According to HISS, the (101) surface of BaYCo4P4 in P4/mmm (7.0 Å film) has a calculated band gap of 0.0 eV. According to r2SCAN+SOC, a substitutional Zn impurity at the Al site (next to 6 Al and 6 Ga) in Ga2Al3 in R-3m (on 1 of 21 sublattice sites) (remark: doubtful: it includes the strain energy of another functional's geometry) has a substitution energy of 0.1 eV. According to r2SCAN, a (100)-oriented slab of BaAl2S4 (with a thickness of about 8 Å, orientation given in the ordered crystal's own axes) has an electron affinity of 2.6 eV. At the HSE06 level, the (100) surface of Fe4Co3Pd in I4/mmm (3.8 Å film) shows a density of states within about 0.2 eV of the Fermi level of 0.164 states/eV per atom, a spin polarisation near the Fermi level of 30.85 % and a largest spin moment on one atom of 3.368 μB. According to r2SCAN, a nanosheet of Pt3PdS8 in R-3m (2-layer-thick film) has a calculated band gap of 0.9 eV. At the HISS level, V5RuGe2 in P-4m2 shows a density of states within about 0.4 eV of the Fermi level of 0.376 states/eV per atom. At the r2SCAN level, the CdCN2(10-10) surface in R-3m (film 5.1 angstroms in thickness) shows a work function of 4.7 eV. At the r2SCAN level, a substitutional Cd impurity at the Mg site (12-fold site) in Mg6ZnIn2 in P-62m (on 1 of 18 sublattice sites) shows a lattice constant a of 8.097 Å, a lattice constant c of 3.395 Å, a mean distance from the doped site to its 12 nearest neighbours of 3.137 Å and a change in volume per atom of -0.155 %. At the PBEsol level, a neutral Ge-on-Si antisite in SnSiGe2 in P-4m2 (relative to the pure elements, supercell of 32 atoms) shows a formation energy of -0.1 eV. At the HSE06 level, Zn4SiGeSe8 in I-4 shows a calculated band gap of 1.8 eV. According to PBEsol, the Lu2Te3(11-20) surface in R-3 (film 3.7 angstroms in thickness) has an electron affinity of 3.9 eV. At the r2SCAN+rVV10 level, the SrFeO6I(11-20) surface in P312 (film 7.8 angstroms in thickness) (remark: not the ground state) shows an electron affinity of 5.7 eV.